Calculated properties

r²SCAN+rVV10 predicts that trigonal RbScAu2Sb2 [P-3m1, #164] has a wavelength of the dip in R(λ) of 410 nm and a R at the reflectance dip of 31 %. r²SCAN+rVV10 predicts that monoclinic Ba5Sb2O2 [C2/m, #12] has a Ba 5p electron count per atom (filled states) of 5.9, a VBM-referenced center of mass of the occupied Ba 5p partial DOS of -13.01 eV, a Sb 5s electron count per atom (filled states) of 1.8, a VBM-referenced center of mass of the occupied Sb 5s partial DOS of -7.54 eV, a Sb 5p electron count per atom (filled states) of 4.8 and a VBM-referenced center of mass of the occupied Sb 5p partial DOS of -0.70 eV.